Calculations on an O atom (bonded to 1 In, 1 Ga and 2 Zn; 2.71 Å from the defect) at interstitial H (charge -1; as H on metal; nearest metals Zn at 1.7 Å, In at 1.9 Å, Zn at 2.7 Å, In at 2.9 Å and Ga at 3.3 Å) in amorphous InGaZnO4 with HSE06 on r2SCAN geometries (remark: such values missed their lab check; a learned potential made the glass; usually not the lowest form at this charge; includes a lasting rearrangement of the glass) yield a ¹⁷O C_Q of 2.47 MHz.